DFT results

| crystal | space group | case | method | shortest Mo–Te bond length, q = 0 [Å] | displacement of Mo from the lattice site in charge state 0 [Å] |
|---|---|---|---|---|---|
| BiSbTe₃ | #10 | Mo_Bi, alloy with an ordered atomic arrangement | DD-RSH-CAM | 2.83 | 0.28 |